DFT results

a 4-atom Nb cluster on bare monoclinic HfO2(-111), lowest heaped or upright form; r2SCAN+rVV10; shortest intracluster Nb–Nb distance 2.29 Å; shortest bond length to surface O 2.17 Å; qB(cluster) 0.96 e; Hirshfeld net spin population N↑ − N↓ of the cluster 0.1 μB; adhesion energy from a single-point free-cluster reference at the supported geometry (positive if bound) 8.03 eV
Nb_4 cluster adsorbed on Mo(110), lowest-energy 3D or upright configuration; r2SCAN+rVV10; shortest intracluster Nb–Nb distance 2.41 Å; shortest bond length to surface Mo 2.62 Å; qB(cluster) 0.85 e; Hirshfeld net spin population N↑ − N↓ of the cluster 0.0 μB; adhesion energy from a single-point free-cluster reference at the supported geometry (positive if bound) 13.15 eV
Nb_5 cluster adsorbed on Al(111), lowest-energy 3D or upright configuration; r2SCAN+rVV10; shortest intracluster Nb–Nb distance 2.43 Å; shortest bond length to surface Al 2.54 Å; Hirshfeld net spin population N↑ − N↓ of the cluster 0.0 μB; adhesion energy from a single-point free-cluster reference at the supported geometry (positive if bound) 10.64 eV
Nb_3 cluster adsorbed on Ta(110), lowest-energy 2D structure, lying flat; r2SCAN+rVV10; shortest intracluster Nb–Nb distance 2.66 Å; shortest bond length to surface Ta 2.58 Å; qB(cluster) -0.17 e; Hirshfeld net spin population N↑ − N↓ of the cluster 0.0 μB; adhesion energy from a single-point free-cluster reference at the supported geometry (positive if bound) 13.38 eV